Computed values

We ran PET-OMat-S (machine-learned potential) on a Ni2GeSi(010) slab [P21/m] (10.1 Å thick film) and found that its surface energy is 1.5 J/m².
We ran SevenNet-0 (machine-learned potential) on the (010) surface of InTe [C2/m] (4.4 Å film) and found that its surface energy is 0.0 J/m².